Calculated properties

| Compound | System | Theory | Remark | Minimum He ion energy needed to transfer the threshold recoil energy [eV] | Minimum Ne ion energy needed to transfer the threshold recoil energy [eV] | Minimum Ar ion energy needed to transfer the threshold recoil energy [eV] | Minimum Kr ion energy needed to transfer the threshold recoil energy [eV] | Minimum Xe ion energy needed to transfer the threshold recoil energy [eV] | Threshold electron energy for knock-on ejection [keV] |
|---|---|---|---|---|---|---|---|---|---|
| bare tetragonal SrTiO3(001), TiO2-ended | recoil ejection of Sr from the surface, Sr sitting 1.85 Å below the top atom, 12-fold coordinated to substrate O, kicked straight out along the normal, lateral cell area 1.21 nm², 0 K | r2SCAN molecular dynamics | not checked against measurements; it probably has to squeeze past another atom; from the kinematics of one elastic head-on hit from behind, so not a sputtering threshold | 127 | 34.9 | 24.7 | 21.2 | 22.1 | 551 |